Within rev-vdW-DF2, Rh(cyclo[C(CHCH3)CHCHCHCH])(chd) adsorbed on Rh(111) (chd: 1,3-cyclohexadiene) is found to have a shortest Rh(adsorbate)–Rh(surface) bond length of 2.40 Å, a shortest interfacial C–Rh bond, adsorbate C to surface Rh of 2.08 Å, a d$_{max}$(C-C) within the adsorbate of 1.53 Å and a longest Rh-C bond length in the adsorbate of 2.18 Å. Within r2SCAN, H trapped at a vacancy of Ni in NiSi (Pnma) (H next to 1 Ni and 1 Si) (remark: not checked against measurements) is found to have a vacancy trapping energy of interstitial hydrogen neglecting zero-point energy (positive when trapping is favorable) of 0.35 eV and an E$_b$ of interstitial H to the vacancy (with ZPE, E$_b$ > 0 for attraction) of 0.33 eV. The reaction [C3H8N]* + HfCl4 → Cl* + [C3H8N]HfCl3* at a full inhibitor layer of trimethylamine (bound by NMe3 → C3H8N* + ½ H2; 3.2 per nm²) on Ru(0001) (clean surface) (at a gas pressure of 10 Pa, in a 1.57 nm² simulation cell) was studied in transition-state theory on r²SCAN+rVV10 (remark: not checked against measurements; from a constrained structure, not a true saddle; the top may be a constrained point on the way into the layer; with estimated vibrations), where its log10 of the prefactor of the reaction from the adsorbed state in s⁻¹ at 250 °C equals 13.0 and its lg(k/s⁻¹) for the reaction starting from the adsorbed state, 250 °C equals 10.6. The etch step *TiF2 + *O + HF(g) + H2O(g) → *TiF2-F + *O-H + H2O(g) (HF splitting its H-F bond over TiF2 and O, with H2O as the proton's relay) on fluorinated anatase TiO2(101), with 5.2 terminal F and 5.2 bridging F per nm² (1.16 nm² cell) was studied in ωB97M-V//r²SCAN+rVV10 (remark: not checked against measurements; a higher saddle may lie on the way; the saddle covers only a later part of the step), where its activation barrier relative to the adsorbed state equals 0.73 eV, its apparent activation barrier relative to the separated reactants equals 0.00 eV and its effective barrier including desorption, defined as the largest rise from any state to a later state equals 1.33 eV. Within ωB97M-V/C-PCM//B3LYP-D4, the aqueous cleavage of the Si-O bond of Si(CH2NH2)(OH)2-OSiH3 (a cluster model of a low-k film or a silane's monolayer) by HF2⁻ (associative pathway, 3 additional explicit waters, etchant concentration 1 mol/L) (remark: this method missed its lab check; the change with temperature is unreliable) is found to have a per-bond log10 TST rate (rate in s⁻¹) for 1 M etchant at T = 80 °C of 6.5. An oxygen–silicon divacancy in hafnon (hafnium(IV) silicate) (charge -3, spin 1/2, about Cs symmetry, nucleus: Si with 4 O at 1.62 Å, 3.64 Å from the atom with the most spin) was studied in HSE06, where its spin density integrated over the atom's Voronoi cell equals 0.004 electrons, its integrated s spin density inside the atomic PAW sphere equals 0.002 electrons and its p-orbital spin population in the atom's PAW sphere equals 0.002 electrons. CrB-type nickel monoboride was studied in rev-vdW-DF2, where its maximum phonon frequency without non-analytical term correction (NAC) equals 776 cm^-1, its ZPE equals 0.069 eV per atom and its phonon entropy at 298 K per mole of formula units equals 35.5 J/(mol K). Within optB88-vdW//rev-vdW-DF2, C$_2$H$_4$ adsorbed on the Al/Ni-terminated NiAl(110) surface (remark: the same calculation in rev-vdW-DF2 missed its lab check on binding energies) is found to have a harmonic ΔG$_{ads}$ at 200 °C, 10 Pa of 0.73 eV, a harmonic ΔG$_{ads}$ at 300 °C, 10 Pa of 0.96 eV and a harmonic ΔG$_{ads}$ at 400 °C, 10 Pa of 1.19 eV. Within RPBE on rescaled rev-vdW-DF2 geometries, S_Al in Al$_3$Ti(110) (Al-terminated, top-plane site) (remark: the same calculation in rev-vdW-DF2 missed its lab check on pure metals) is found to have an incorporation energy of S in place of Al (vs. gaseous H$_2$S less H$_2$ for S, crystalline Al for the removed atom) of -0.63 eV. An O atom (bonded to 3 In and 1 Zn; 3.80 Å from the defect) at an O vacancy holding two H (charge +2; as one H on metal and a hydroxyl; the missing O was bonded to 2 In and 1 Zn; nearest metals In at 2.0 Å, In at 2.1 Å, Zn at 2.3 Å, In at 3.2 Å and Zn at 3.3 Å) in amorphous indium gallium zinc oxide with an atomic ratio of In:Ga:Zn = 5:1:3 was studied in r2SCAN (remark: such values missed their lab check; a learned potential made the glass), where its ¹⁷O QCC (C_Q) equals -2.38 MHz and its quadrupole asymmetry parameter η equals 0.64. one Rh atom on free-standing graphene with a divacancy whose 4 rim atoms each carry one H was studied in r²SCAN+rVV10 (remark: not checked against measurements; leaving the opening costs more), where its through-sheet diffusion barrier from the deepest site equals 0.95 eV. Within r²SCAN+rVV10, β-phase Si$_3$N$_4$(0001) with 6.0 NH$_2$ and 6.0 NH per nm² and 1.3 HF per nm² adsorbed on it (1.50 nm² surface cell) (remark: from a provisional projection) is found to have a bond-averaged H-N ICOHP for added H atoms with N coordination number 1 of -8.80 eV and a mean BO(H–N) by ICOBI, added H bonded to 1 N of 0.89. Within LAK on r²SCAN geometries, a Zn atom (bonded to 5 O; 3.73 Å from the defect) at an O vacancy (charge 0; the missing O was bonded to 2 In, 1 Ga and 1 Zn; nearest metals In at 1.5 Å, In at 1.7 Å, Ga at 2.3 Å, Zn at 2.9 Å and Ga at 3.4 Å) in amorphous indium gallium zinc oxide with an atomic ratio of In:Ga:Zn = 3:1:2 (remark: such values missed their lab check; a learned potential made the glass; includes a lasting rearrangement of the glass) is found to have a ⁶⁷Zn NQCC (C_Q) of 15.1 MHz. an isolated Mn⁰–I⁰ atom pair (most stable electronic state found within the spin-unrestricted approach) was studied in scalar-relativistic LDA (remark: unlike r2SCAN's), where its net number of unpaired electrons at 0.4 Å equals 0.00, its net number of unpaired electrons at 1.2 Å equals 2 and its net number of unpaired electrons at 2.2 Å equals 4. the dissociative attachment process e + WO$_3$ → O⁻ + WO$_2$ in the gas phase was studied in CCSD(T)//ωB97X-D3(BJ) (remark: not checked against measurements), where its reaction threshold energy from thermochemistry at 0 K equals 4.72 eV. An S atom (bonded to 2 H, and to Mo of the surface) of intact adsorbed H2S on O(2×1)/Mo(110) with threefold-hollow adsorption at θ_O = 0.5 (areal coverage of 0.89 per square nanometer) was studied in PBEsol ΔSCF on r²SCAN+rVV10 geometries (remark: not checked against measurements; at best metastable, as a reacted form is lower), where its S 2p3/2 BE shift from S with 2 bonded H neighbors in H$_2$S vapor (WF of the adsorbate-free surface added) equals -1.01 eV.